Simulation summary

r2SCAN predicts that the (112) surface of RhVO4 in Cmcm (ending in 2 O over O) has an unoccupied surface-state position below the conduction band edge of 0.32 eV and a tensile surface stress τ averaged over in-plane directions of 2.6 N/m.